We ran DFT-r2SCAN on V4AlC3 MAX phase [P63/mmc] and found that its Im ε_inter at ħω = 0.5 eV is 24, its Im ε_inter at ħω = 0.75 eV is 20, its Im ε_inter at ħω = 1 eV is 30, its Im ε_inter at ħω = 1.25 eV is 42, its Im ε_inter at ħω = 1.5 eV is 44 and its Im ε_inter at ħω = 2 eV is 22.
We ran DFT-r2SCAN on RhPd3Pt4 [Immm] and found that its Im ε_inter at ħω = 3 eV is 9.4 and its Im ε_inter at ħω = 5 eV is 4.6.
We ran DFT-r2SCAN on LiYbGaF6 [P-31c] and found that its Im ε_inter at ħω = 3 eV is 0.13 and its Im ε_inter at ħω = 5 eV is 0.07.
When V8C2N [C2/m] is calculated with DFT-r2SCAN, the Im ε_inter at ħω = 0.5 eV is 72, the Im ε_inter at ħω = 0.75 eV is 58, the Im ε_inter at ħω = 1 eV is 45, the Im ε_inter at ħω = 1.25 eV is 36, the Im ε_inter at ħω = 1.5 eV is 29 and the Im ε_inter at ħω = 2 eV is 27.